Calculated properties

[r²SCAN] SrLaNi2Sb2 (P-3m1): absorption of a small sphere in water (400 to 700 nm) = 21 μm²/μm³, absorption of a small sphere in water (700 to 1350 nm) = 8.7 μm²/μm³
[r²SCAN] Sc4GeTeSe2 (P2/m): absorption of a small sphere in water (400 to 700 nm) = 18 μm²/μm³, absorption of a small sphere in water (700 to 1350 nm) = 11 μm²/μm³
[r²SCAN] Mg5TiRh6 (Cmmm): absorption of a small sphere in water (400 to 700 nm) = 16 μm²/μm³, absorption of a small sphere in water (700 to 1350 nm) = 7.0 μm²/μm³
[r²SCAN] Sn8Co (P-62m): absorption of a small sphere in water (400 to 700 nm) = 7.7 μm²/μm³, absorption of a small sphere in water (700 to 1350 nm) = 2.1 μm²/μm³
[r²SCAN] Al4MgLa (P6/mmm): absorption of a small sphere in water (400 to 700 nm) = 12 μm²/μm³, absorption of a small sphere in water (700 to 1350 nm) = 3.5 μm²/μm³
[r²SCAN] In3PdNb12 (Pmmm): absorption of a small sphere in water (400 to 700 nm) = 12 μm²/μm³, absorption of a small sphere in water (700 to 1350 nm) = 3.7 μm²/μm³
[r²SCAN] Zn5Cu3La2 (P-4m2): absorption of a small sphere in water (400 to 700 nm) = 23 μm²/μm³, absorption of a small sphere in water (700 to 1350 nm) = 3.9 μm²/μm³
[r²SCAN] GaNi5B2 (Immm): absorption of a small sphere in water (400 to 700 nm) = 19 μm²/μm³, absorption of a small sphere in water (700 to 1350 nm) = 4.6 μm²/μm³
[r²SCAN] Mg2Au2In (P4/mbm): absorption of a small sphere in water (400 to 700 nm) = 10 μm²/μm³, absorption of a small sphere in water (700 to 1350 nm) = 1.4 μm²/μm³
[r²SCAN] Rh4TiLa2Ge3 (P-4m2): absorption of a small sphere in water (400 to 700 nm) = 13 μm²/μm³, absorption of a small sphere in water (700 to 1350 nm) = 5.9 μm²/μm³
[r²SCAN] RhNi2FeN (P4/mmm): absorption of a small sphere in water (400 to 700 nm) = 16 μm²/μm³, absorption of a small sphere in water (700 to 1350 nm) = 5.7 μm²/μm³
[r²SCAN] Rh3Sm (P63/mmc): absorption of a small sphere in water (400 to 700 nm) = 12 μm²/μm³, absorption of a small sphere in water (700 to 1350 nm) = 3.3 μm²/μm³
[r²SCAN] InCuRhSr (R3m): absorption of a small sphere in water (400 to 700 nm) = 27 μm²/μm³, absorption of a small sphere in water (700 to 1350 nm) = 6.4 μm²/μm³
[r²SCAN] Rh2Hf3Si3 (Cmcm): absorption of a small sphere in water (400 to 700 nm) = 13 μm²/μm³, absorption of a small sphere in water (700 to 1350 nm) = 5.6 μm²/μm³
[r²SCAN] Pt6HfMg5 (Cmmm): absorption of a small sphere in water (400 to 700 nm) = 19 μm²/μm³, absorption of a small sphere in water (700 to 1350 nm) = 3.6 μm²/μm³
[r²SCAN] PtAu2Zn3 (C2/c): absorption of a small sphere in water (400 to 700 nm) = 20 μm²/μm³, absorption of a small sphere in water (700 to 1350 nm) = 4.9 μm²/μm³